Simulation summary

LAK on r2SCAN geometries gives SnO2 (P42/mnm) with I on 3.12% of the O sites (1.7×10²¹ cm⁻³) (periodic array of neutral dopants, at the undoped r2SCAN lattice, site symmetry m, no spin-orbit coupling) (remark: not checked against measurements; the host is distorted throughout the cell; another form is close in energy, and other methods may prefer it) a calculated centroid of the I p-derived gap state above the VBM of 0.45 eV, a calculated low-energy edge of the I p gap level, E − EV of 0.28 eV, a calculated iodine p gap-level top above the VBM of 0.55 eV, a degree of filling of the iodine p level in the forbidden gap of 100 % and a share on I of the I p level in the gap of 32 %.